{"compound": "C14H12Cl2O2", "space_group": "P-1", "method": "r2SCAN+rVV10", "Cl 3p PDOS per atom integrated over occupied states": 5.1, "occupied Cl 3p band centre relative to the VBM [eV]": -3.47}
{"compound": "orthorhombic ThRe4Si2", "space_group": "Pnnm", "method": "r2SCAN meta-GGA", "Si 3p PDOS per atom integrated over occupied states": 2.8, "normalized first moment of the occupied Si 3p projected density of states about E_F [eV]": -3.91}
{"compound": "C12H25NO5", "space_group": "P1", "method": "r2SCAN+rVV10", "C 2p PDOS per atom integrated over occupied states": 2.9, "occupied C 2p band centre relative to the VBM [eV]": -4.11, "H 1s PDOS per atom integrated over occupied states": 0.7, "occupied H 1s band centre relative to the VBM [eV]": -4.95, "O 2p PDOS per atom integrated over occupied states": 4.7, "occupied O 2p band centre relative to the VBM [eV]": -3.06}
{"compound": "LaNb(PO4)2(SO4)", "space_group": "Cc", "method": "r2SCAN meta-GGA", "La 5d PDOS per atom integrated over occupied states": 1.1, "occupied La 5d band centre relative to the VBM [eV]": -3.74, "La 4f PDOS per atom integrated over occupied states": 0.2, "occupied La 4f band centre relative to the VBM [eV]": -2.38, "Nb 4d PDOS per atom integrated over occupied states": 2.5, "occupied Nb 4d band centre relative to the VBM [eV]": -4.91}